Simulation summary

Crystal & Symmetry & Case & Method & Remark & Result \\
\hline
Zr$_6$C$_2$N & P4$_2$/mnm, tetragonal & - & GGA-PBEsol & - & formation energy -0.90 eV per atom \\
CoAgSb$_2$ & P-3m1, trigonal & - & HSE12 & - & atomic volume 20.0 Å³/atom \\
Ba$_2$SeH$_2$ & P-3m1, trigonal & - & HSE & - & electron effective mass 0.64 mₑ \\
In$_2$Ti$_2$O$_7$ & C2/m, monoclinic & $\mathrm{S_{O}}$ defect (2-fold site), 1 in every 21 substituted & HSE & doubtful: it includes the strain energy of another functional's geometry & ΔE$_{sub}$ 3.88 eV \\
Cd$_2$Hg$_3$ZnS$_6$ & P3m1, trigonal & $\mathrm{Cd_{Zn}}^{0}$ defect, periodic cell with 48 atoms & HSE & - & calculated maximum gap around the Fermi energy 1.146 eV; calculated energy gap between occupied and unoccupied states 1.146 eV \\
Sn$_5$Ge$_4$Si$_3$ & Cm, monoclinic & $\mathrm{Si_{Sn}}^{0}$ defect (next to 1 Ge, 1 Si and 2 Sn), periodic cell with 36 atoms & DFT-LDA & - & electronic DOS in a window of about ±0.4 eV centered on the Fermi energy 0.156 states/eV per atom \\
V$_3$SbRh$_{12}$ & Im-3m, cubic & - & r²SCAN & - & formation energy -0.38 eV per atom \\
scheelite-type barium tungsten oxide & - & $\mathrm{Cd_{W}}$ defect, 1 in every 8 substituted & GGA-PBEsol & doubtful: this method may have relaxed the cell to another structure than the given one & largest local spin magnetic moment μ$_{spin}$ 0.559 Bohr magnetons \\
BaMg$_2$AgIn & I4mm, tetragonal & $\mathrm{V_{Mg}}^{0}$ defect, periodic cell with 45 atoms & r²SCAN & - & average outward relaxation of the first-neighbor shell around the defect 0.006 angstrom; maximum atomic displacement in the host lattice 0.390 angstrom \\
MnS2O6F2 & P-3 & sheet, 1 layer & rVV10 & - & cleavage energy 0.20 J m-2 \\
BaCo$_2$S$_3$ & Cmcm, orthorhombic & $\mathrm{N_{S}}$ defect (4-fold site), 1 in every 12 substituted & HSE03 & - & cell spin magnetic moment 19 Bohr magnetons; largest local spin magnetic moment μ$_{spin}$ 2.417 Bohr magnetons \\
(010) Ta$_5$Cr surface & Cmmm, orthorhombic & 13.6 Å thick layer & BEEF-vdW & - & calculated band gap 0.00 eV \\
Ca$_2$Pd$_3$Ag & R-3m, rhombohedral & $\mathrm{V_{Pd}}^{0}$ defect, 24-atom simulation cell, with respect to the elemental phases & GGA-PBEsol & - & energy of formation 1.89 eV \\
MnNi$_3$S$_4$ & P-43m, cubic & - & r²SCAN & - & electronic DOS in a window of about ±0.4 eV centered on the Fermi energy 0.560 states/eV per atom \\
CaLaYAg & P4mm, tetragonal & - & r²SCAN & doubtful & ⟨v$_F$⟩ 2.445 10⁵ m/s \\
YbRu$_2$P$_2$ & I4/mmm, tetragonal & $\mathrm{V_{P}}^{0}$ defect, periodic cell with 25 atoms & MS-B86bl & - & electronic DOS in a window of about ±0.4 eV centered on the Fermi energy 0.494 states/eV per atom \\